First-principles data

Compound  Case  Method  Remark  Result
amorphous InGaZnO4 of low density (5.24 g/cm³)  O atom (bonded to 2 Ga and 1 Zn; 3.65 Å from the defect) at an O vacancy holding two H (charge +2; as one H on metal and a hydroxyl; the missing O was bonded to 2 Ga and 1 Zn; nearest metals Ga at 1.7 Å, Ga at 1.9 Å, In at 4.0 Å, Ga at 4.0 Å and Zn at 4.2 Å)  HSE06 on r²SCAN geometries  such values missed their lab check; a learned potential made the glass; the sign means little, as η is near 1  oxygen-17 quadrupolar coupling C_Q -4.50 MHz
amorphous In-Ga-Zn oxide (In:Ga:Zn = 5:1:3)  O atom (bonded to 2 In and 2 Zn at 1.95 to 2.19 Å) (the higher in coupling of 2 such), defect-free, quenched sample 2  HSE06 on r²SCAN geometries  such values missed their lab check; a learned potential made the glass  oxygen-17 quadrupolar coupling C_Q -1.23 MHz
amorphous In-Ga-Zn-O (In:Ga:Zn = 10:1:1)  O atom (bonded to 1 In and 2 Ga at 1.90 to 2.08 Å), non-defective cell, melt-quench realization 3  DFT-r2SCAN  such values missed their lab check; a learned potential made the glass  oxygen-17 quadrupolar coupling C_Q 4.02 MHz; electric-field-gradient (EFG) asymmetry η 0.43
amorphous In-Ga-Zn-O (In:Ga:Zn = 1:3:2)  O atom (bonded to 1 In and 2 Ga; 3.38 Å from the defect) at interstitial H (charge +1; as a hydroxyl; nearest metals Zn at 2.4 Å, In at 2.5 Å, In at 2.8 Å, Ga at 2.9 Å and Zn at 2.9 Å)  DFT-r2SCAN  such values missed their lab check; a learned potential made the glass  oxygen-17 quadrupolar coupling C_Q -2.87 MHz; electric-field-gradient (EFG) asymmetry η 0.73
amorphous In-Ga-Zn-O (In:Ga:Zn = 2:2:1)  O atom (bonded to 1 In, 2 Ga and 1 Zn at 1.86 to 2.57 Å), non-defective cell, melt-quench realization 8  LAK on r²SCAN geometries  such values missed their lab check; a learned potential made the glass  oxygen-17 quadrupolar coupling C_Q 3.78 MHz
amorphous oxide of In and Zn in the atomic ratio 5:1  O atom (bonded to 4 In at 2.13 to 2.29 Å), non-defective cell, melt-quench realization 2  r²SCAN with semicore states  such values missed their lab check; a learned potential made the glass; the sign means little, as η is near 1  oxygen-17 quadrupolar coupling C_Q 1.44 MHz
amorphous oxide of In and Zn in the atomic ratio 1:5  O atom (bonded to 2 In and 2 Zn; 2.99 Å from the defect) at an O vacancy holding one H (charge -1; as H on metal; the missing O was bonded to 3 In; nearest metals In at 2.1 Å, In at 2.1 Å, In at 2.3 Å, In at 3.5 Å and Zn at 3.5 Å)  DFT-r2SCAN  such values missed their lab check; a learned potential made the glass; it may ionize in a larger cell; metals trap two of the electrons, and in HSE06 such forms are almost never as stable as charge +1  oxygen-17 quadrupolar coupling C_Q 0.83 MHz; electric-field-gradient (EFG) asymmetry η 0.75